DFT results

With optB88-vdW//rev-vdW-DF2, we obtain for the reaction CH3C(CH2)NCH2* → CH3C(CH2)NCH* + H* on Ni/Si-terminated NiSi(010) (axes b < a < c) (remark: the same calculation in rev-vdW-DF2 missed its lab check) a forward activation barrier from the adsorbed reactant of 1.55 eV and an E$_{a}$,app (from the gas-phase reactant) of -1.88 eV. Calculations on Pt on the Al site in α-aluminum(III) oxide in No. 167 (charge 0, spin 1/2, about C1 symmetry, nucleus: O with 3 Al at 1.81 to 1.96 Å and 1 Pt at 2.19 Å, 2.19 Å from the atom with the most spin) with PBEsol on HSE06 geometries yield a ¹⁷O hyperfine coupling (A$_{xx}$ + A$_{yy}$ + A$_{zz}$)/3 of -90.0 MHz, an anisotropic ¹⁷O hyperfine coupling constant b (A∥ = a + 2b) of -27.0 MHz, a ¹⁷O quadrupole coupling constant of 2.17 MHz and a net spin within the atom's Voronoi cell of 0.165 electrons.